Computed values

Crystal  Space group  System  Method  Result
Nb2Cr2C3  C2/m  (100) surface, ending in half a plane of C over Nb  r²SCAN  outward shift δz of outer C atoms with respect to mid-slab -0.17 Å
ErCd3(010) surface  Cmcm  terminated by 2 Cd, with Er beneath  r²SCAN  outward shift δz of outer Cd atoms with respect to mid-slab -0.09 Å
AgInAl4Se8  C2  (100) surface, ending in Se over AlSe and AgInAl2Se4  r2SCAN+rVV10  outward shift δz of outer Se atoms with respect to mid-slab -0.01 Å
Hg2ZnSe3  Cc  (010) surface, ending in Se over HgZnSe  r2SCAN+rVV10  outward shift δz of outer Se atoms with respect to mid-slab 0.17 Å